Crystal & Method & Formation energy [eV/atom] \\
\hline
A15 Zr$_{3}$Au & r²SCAN+D3(BJ) & -0.39 \\